Within PBEsol, Ru₃NiPt₂Al₆ in Cmmm, no. 65 is found to have an average volume per atom of 13 Å³ per atom.
Within PBE+D3, a freestanding sheet of BiSbTe₃ is found to have an E_vac − E_CBM of 4.4 eV.
In₂CS in R3m, no. 160 was studied in PBE, where its calculated HOMO-LUMO gap equals 0.000 eV and its calculated widest gap in the density of states around E_F equals 0.367 eV.
Within r2SCAN, the (001) surface of TiNbN2 in I41/amd (4.3 Å film) is found to have a surface energy of 1.4 J m-2.
ordered Ga₀.₄Al₀.₆P in Cm, no. 8 was studied in r²SCAN+D3(BJ), where its calculated widest gap in the density of states around E_F equals 1.928 eV and its calculated HOMO-LUMO gap equals 1.928 eV.
Substitutional Ga on the Zn site in NiZnAl₄ in I422, no. 97 (1 in 4) was studied in PET-MAD-S 1.6 (machine-learned potential), where its substitution energy E_sub equals 0.2 eV.
Within PET-MAD-S 1.6 (machine-learned potential), ordered In₀.₅Al₀.₅As₀.₂₅P₀.₂₅Sb₀.₅ in Pm, no. 6 is found to have a longitudinal sound speed in the polycrystalline material of 4.397 km s⁻¹, a transverse elastic wave velocity in the polycrystal of 2.393 km s⁻¹ and a Debye temperature from elastic constants of 261.7 K.
a (110)-oriented TaW surface in Cmme, no. 67 (5.2 Å film) was studied in PBEsol, where its DOS near E_F (about ±0.2 eV) equals 1.220 states/eV per atom.